Computed values

When La2MnAlO6 (P4/mmm, tetragonal) (at 4 GPa) is calculated with SevenNet-0 (machine-learned potential), the average volume per atom is 11 Å³ per atom.
When Ba2TiPbO6 (Amm2, orthorhombic) (shear strain of +2.25% between the [001] and [010] directions) is calculated with PBEsol, the nearest-neighbor distance averaged over all atoms is 2.125 angstrom, the shortest center-to-vertex distance in the Pb coordination polyhedron is 2.083 angstrom and the longest Pb–neighbour distance in the first coordination sphere is 2.183 angstrom.
When WTiO4 (Pmn21, orthorhombic) is calculated with PBE, the longest O–neighbour distance in the first coordination sphere is 2.085 angstrom.
We ran PBE on CsCuH4SO5 (Cm, monoclinic) and found that its electron effective mass m* is 1.06 m_0.